DFT results

Crystal	Space group	Case	Method	Remark	Result
LaZnPO	P4/nmm	Ni_Zn defect	r²SCAN with HSE06 band edges	further charges may be stable	unpaired electrons (charge 0) 2; unpaired electrons (charge -1) 1; unpaired electrons (charge -2) 0.00
AgMgVO4	Pnma	V vacancy	r²SCAN with HSE06 band edges	further charges may be stable	unpaired electrons (charge +3) 0.00; unpaired electrons (charge +2) 1; unpaired electrons (charge +1) 4; unpaired electrons (charge -2) 3; unpaired electrons (charge -4) 1; unpaired electrons (charge -5) 0.00
chalcopyrite InAlAs2	I-42d	Sn on In's site	r²SCAN+rVV10 with HSE06 band edges	further charges may be stable	unpaired electrons (charge +1) 0.00; unpaired electrons (charge 0) 1
Ba2TeSe2	I4/mmm	O on Se's site	r²SCAN+rVV10 with HSE06 band edges	further charges may be stable	unpaired electrons (charge +1) 1; unpaired electrons (charge 0) 0.00
perovskite CaZrS3	-	Nb_Zr defect	r²SCAN with HSE06 band edges	further charges may be stable	unpaired electrons (charge +1) 0.00; unpaired electrons (charge 0) 1; unpaired electrons (charge -1) 2; unpaired electrons (charge -2) 3
KCu2NbSe4	Ama2	Ba_K defect	r²SCAN+rVV10 with HSE06 band edges	further charges may be stable	unpaired electrons (charge +1) 0.00; unpaired electrons (charge 0) 1
Ba2YHO3	P4/nmm	Va_H defect	r²SCAN with HSE06 band edges	-	unpaired electrons (charge +1) 0.00; unpaired electrons (charge 0) 1; unpaired electrons (charge -1) 0.00
Ca3Cu2Zn2As4	P-3m1	La_Ca defect, site 1a at 0 0 0	r²SCAN with HSE06 band edges	-	unpaired electrons (charge +1) 0.00; unpaired electrons (charge 0) 1